- Co3CdRb4F12 (P1): r²SCAN highest spin moment of any atom 2.760 Bohr magnetons
- WCu5Si4 (P4/mmm): PBEsol+SOC (remark: doubtful) DOS within ~0.2 eV of EF 0.469 states/eV per atom
- SrRaO4 (C2/m), at a pressure of 12 GPa: HSE calculated band-gap energy 4.3 eV
- GeH3Cl (Cmc21), -1% biaxial strain in the (001) plane: HSE06+D3 calculated band-gap energy 6.2 eV